Calculated properties

When Zr-substituted polar orthorhombic HfO2 (50% of cation sites) with plane-by-plane dopant filling of adjacent cation planes normal to the Pca2_1 c axis (polarization flipped uniformly in a stress-free Hf16Zr16O64 cell, Pbcm route with oxygen moving to the other side of the cation planes) is calculated with DFT-LDA (remark: the same calculation in r2SCAN+rVV10 missed its lab check; real films switch at far lower fields), the forward-switching intrinsic Ec, from the steepest gradient of the energy–polarization path is 16.2 MV/cm and the homogeneous-switching coercive field from the path's steepest slope, backward is 16.2 MV/cm.
When the reaction Al* + iPrOH(g) → Al(OiPr)* + H* (on O) at a top Al atom (originally bonded to 3 O) on clean (0001) facet of α-Al2O3 (1.37 nm² supercell) is calculated with HSE06-D3(BJ)//r2SCAN+rVV10 (remark: not checked against measurements), the ΔE of ligand uptake is -1.91 eV.
When F on O's site in amorphous In-Ga-Zn oxide (In:Ga:Zn = 1:2:1) is calculated with HSE06 (relaxed in HSE06) (remark: a learned potential made the glass; not checked against measurements; some of its traps are shallow in r2SCAN, and may ionise in a larger cell), the site-to-site variation (standard deviation) of the +1/-1 defect level is 0.23 eV.
We ran HSE06 hybrid DFT on O vacancy with 2 added H atoms near the amorphous Al2O3/amorphous InGaZn4O7 interface (distance from interface 1 into the amorphous Al2O3: 0.7 Å) (remark: one site in one model; a metastable level; the passivant doesn't stay bonded at the defect; includes a wider rearrangement of the stack; this method missed its lab check) and found that its thermodynamic transition level ε(+3/+2) relative to the valence band maximum of amorphous InGaZn4O7 is 1.11 eV.
We ran scalar-relativistic MP2 on a pair of neutral Ne and W atoms in vacuum (lowest-lying state found, measured from the free-atom dissociation limit) (remark: not checked against measurements; lacks spin-orbit coupling, which matters here) and found that its two-body interaction energy at 2.4 Å separation is 0.483 eV, its two-body interaction energy at 2.6 Å separation is 0.267 eV, its two-body interaction energy at 2.8 Å separation is 0.144 eV and its two-body interaction energy at 3 Å separation is 0.074 eV.
When a C atom (bonded to H, N and 2 C; one of 2 alike) of intact adsorbed SiH3(NiPr2) on clean TiN(100) (0.86 nm⁻² coverage) is calculated with RPBE ΔSCF on r2SCAN+rVV10 geometries (remark: its lab check passed, but had no case like this; the hole is probably overscreened in this small cell), the Fermi-referenced C 1s XPS binding energy calibrated to a single measured peak is 286.71 eV.
We ran HSE06 ΔSCF on r2SCAN geometries on H_i in zinc-blende gallium arsenide (space group F-43m) (charge -1, atom: Ga with 1 H at 1.66 Å and 4 As at 2.44 to 2.91 Å, 1.7 Å from the defect) (remark: such values missed their lab check, which had only other elements; one k-point can split like atoms by about 0.3 eV) and found that its Ga 2p BE shift vs. pristine crystal is -0.74 eV.
When an O atom (bonded to 1 In, 1 Ga and 3 Zn at 1.95 to 2.46 Å) in a-InGaZnO (In:Ga:Zn = 2:1:2) (sample 3, generated by quenching, no defect introduced) is calculated with r2SCAN meta-GGA (remark: such values missed their lab check; a learned potential made the glass), the ¹⁷O QCC (C_Q) is 2.61 MHz and the η (EFG) is 0.82.
We ran ωB97X-D3(BJ) on gaseous Al(CF3)⁺ (doublet, cation of: (trifluoromethyl)aluminium) and found that its Hirshfeld charge q(Al) is 0.83 e, its Hirshfeld (stockholder) charge of the trifluoromethyl moiety is 0.17 e, its Hirshfeld spin density on Al is 0.41 and its sum of Hirshfeld atomic spin populations over the trifluoromethyl ligand is 0.59.
When the reaction Mo((CH3)3CNH)(NH3)* → Mo((CH3)3CN)(NH3)* + H* on Mo/N-terminated β-Mo2N(001) is calculated with harmonic transition-state theory on optB88-vdW//rev-vdW-DF2 (remark: the same calculation in rev-vdW-DF2 missed its lab check on barriers; the program warned about an electronic state; the barrier may be too low, as DFT didn't follow the whole path), the 200 °C forward rate constant, log10(k/s⁻¹) is 3.0, the 300 °C forward rate constant, log10(k/s⁻¹) is 4.8, the 400 °C forward rate constant, log10(k/s⁻¹) is 6.1 and the log10 of the reverse rate constant in s⁻¹ at 300 °C, per site at unit coverages is 1.8.
We ran PBEsol (partly with r2SCAN force constants) + T-matrix and Boltzmann transport on H_i in diamond-cubic germanium (space group Fd-3m) (net charge +1 per defect, number density 1 x 10^20/cm^3, scattering by free charge carriers excluded) (remark: the same calculation in r2SCAN missed its lab check on dopants that give free carriers; the host's gap nearly or wholly closes in this functional; rough, as an atom is too loosely held to be harmonic) and found that its reduction in lattice thermal conductivity at 300 K is 15 % and its excess thermal resistivity at 300 K is 3.6 m K/kW.
We ran HISS on a Si dangling bond (backed by three O) with added H near the interface of SiO2 on Si0.75Ge0.25(110) strained to Si (distance from interface 2 into the amorphous SiO2: 4.3 Å) (remark: one site in one model; shallow levels aren't counted; a lower structure may be missing) and found that its charge state stable throughout the band gap of Si0.75Ge0.25 is 0.00 e.
When Bi-doped tetragonal (P42/nmc) Hf0.5Zr0.5O2 with Bi on 12.5% of cation sites and compensating vacancies on 3.12% of O sites (cell and ions relaxed to zero stress, single Hf14Zr14Bi4O62 SQS cell) is calculated with DFT-LDA (remark: the same calculation in r2SCAN+rVV10 missed its lab check; the tetragonal cell is distorted, and is tetragonal only on average), the direction-averaged clamped-strain static permittivity is 37.7, the lowest eigenvalue of the clamped static dielectric tensor is 24.4, the ε2^S (static, ε1^S ≤ ε2^S ≤ ε3^S, principal values) is 38.9 and the maximum principal static dielectric constant, strain-clamped is 49.9.
When Gd,Nb-codoped polar orthorhombic HfO2 (Pca2₁) with 6.25% Gd and 6.25% Nb on the cation sites (zero stress, single Hf28Gd2Nb2O64 SQS, single domain, axis 1 ∥ long axis, axis 3 ∥ P (fluorite reference)) is calculated with r2SCAN+rVV10 (remark: not checked against measurements), the stiffness coefficient C44 is 94 GPa, the stiffness coefficient C55 is 93 GPa and the stiffness coefficient C66 is 134 GPa.
When the reaction Cu(iPr-amd)* → Cu* + iPr-amd* on Al-terminated θ-CuAl2(001) precovered with 3.8 CH3 per nm² (1.83 nm² cell, iPr-amd: N,N'-diisopropylacetamidinate) is calculated with harmonic transition-state theory on RPBE//rev-vdW-DF2 (remark: the surface itself rearranges; the layer rearranges into a lower form than its reference; the search may have missed a lower arrangement of the layer; may be too fast, as any rise to the separated fragments isn't counted), the 200 °C forward rate constant, log10(k/s⁻¹) is 0.7, the 300 °C forward rate constant, log10(k/s⁻¹) is 2.7, the 400 °C forward rate constant, log10(k/s⁻¹) is 4.1 and the log10 of the reactive sticking coefficient at 300 °C, neglecting site blocking by the layer is 0.0.
We ran transition-state theory on ωB97M(2)//PBE0-D3(BJ) on the gas-phase reaction SiH3Cl + H2O → SiH2Cl(OH) + H2 (remark: not checked against measurements; the barrier from the reactants' complex may be much higher) and found that its log10 of the pseudo-first-order rate coefficient (s⁻¹) at 200 °C under 100 Pa of the co-reactant is -12.1, its log10 of the pseudo-first-order rate coefficient (s⁻¹) at 300 °C under 100 Pa of the co-reactant is -9.4 and its log10 of the pseudo-first-order rate coefficient (s⁻¹) at 400 °C under 100 Pa of the co-reactant is -7.5.
We ran r2SCAN-D4/SMD//B3LYP-D4 on the aqueous cleavage of the Ge-O bond of GeCl(OH)2-OGeH3 (a cluster model of GeO2) by acid hydrolysis with H3O⁺ (3 further explicit waters, etchant at 1 mol/L, associative path) (remark: this method missed its lab check) and found that its largest free energy barrier at 25 °C measured from the reactants or any preceding minimum is 47.7 kJ/mol and its base-10 logarithm of the per-bond Eyring rate in s⁻¹ at 25 °C and an etchant concentration of 1 mol L⁻¹ is 4.4.
When ZnO (wurtzite), Sr content 16.7% of cation sites (cell and ions relaxed to zero stress, single Zn40Sr8O48 SQS cell) is calculated with r2SCAN+rVV10, the mass density is 5.516 g/cc, the effective polar phonon frequency for E ⊥ c is 368 1/cm and the effective polar phonon frequency (∥ c) is 338 1/cm.
We ran LAK on r2SCAN geometries on an In atom (neighbours O at 2.08, 2.10, 2.13, 2.17 and 2.21 Å; nearest metal In at 3.23 Å; 4.84 Å from the defect) at an O vacancy (charge +1; the missing O was bonded to 2 In and 1 Zn; nearest metals In at 2.0 Å, Zn at 2.1 Å, In at 2.3 Å, In at 3.1 Å and Zn at 3.8 Å) in a-In-Zn-O (cation ratio In:Zn = 1:1) (remark: not checked against measurements; a learned potential made the glass; it may ionize in a larger cell; the isotropic part lacks core polarization; this form is never the stable one in HSE06) and found that its ¹¹⁵In hyperfine tensor average (Axx + Ayy + Azz)/3 is 50.1 MHz, its principal ¹¹⁵In hyperfine coupling constant of least magnitude is 47.2 MHz, its principal hyperfine parameter Aii of ¹¹⁵In (second largest in magnitude) is 48.2 MHz and its A_max(¹¹⁵In) (hyperfine principal value of largest magnitude) is 54.9 MHz.
When wurtzite Al0.75Sc0.25N with B on 8.33% of the cation sites (stress-free, one quasi-random Al32Sc12B4N48 cell, lowest unconstrained path found for polarization reversal in 48 formula units) is calculated with DFT (PBEsol) (remark: not checked against measurements), the transition-state energy for polarization switching, relative to the initial polar state is 42.3 meV per formula unit.
We ran r2SCAN-D4//ωB97X-D3(BJ) on the gas-phase dissociative electron attachment e⁻ + GaH2I → GaHI + H⁻ (remark: not checked against measurements) and found that its thermochemical threshold at 0 K is 2.45 eV.
When gaseous As(SiH3)3 (name: tris(silyl)arsine) is calculated with CCSD(T)//ωB97X-D3(BJ) (remark: not checked against measurements), the ionisation energy (vertical) is 9.35 eV, the IE_ad is 8.12 eV, the adiabatic electron affinity EA_ad is 0.03 eV and the vertical electron detachment energy of the anion is 1.47 eV.
We ran rev-vdW-DF2//r2SCAN+rVV10 on the reaction Hf(NMe2)4 → Hf(NMe2)3* + NMe2* (Hf(NMe2)4 = tetrakis(dimethylamido)hafnium) at a full inhibitor layer of acetylacetone (enol) (bound by Hacac → C5H7O2* + ½ H2; 3.3 per nm²), less one molecule per cell, on bare Mo(110) (1.54 nm² cell) (remark: not checked against measurements; an unconfirmed saddle) and found that its ETS − E(separated reactants) is 0.72 eV, its reaction barrier from the adsorbed state is 1.38 eV and its transition-state energy difference between the inhibited and uninhibited surfaces (inhibited − uninhibited, each at its best site) is 3.46 eV.
When cerium-doped Hf0.5Zr0.5O2, monoclinic P21/c polymorph, 12.5% cation-site doping (coherent with the (001) plane of the polar phase at -2% biaxial strain, in its own most stable orientation, one SQS supercell (Hf14Zr14Ce4O64)) is calculated with DFT (PBEsol) (remark: not checked against measurements; the monoclinic phase is strongly distorted), the shortest lattice parameter of the pseudocubic cell is 4.985 angstrom, the second-longest pseudocubic lattice parameter is 5.171 angstrom and the largest of the three pseudocubic cell lengths is 5.444 angstrom.